Simulation summary

Crystal  Symmetry  Case  Theory  Work function [eV]
La2RuIr3  P63/mmc  (10-10) surface, 4.7 Å film  HSE  2.5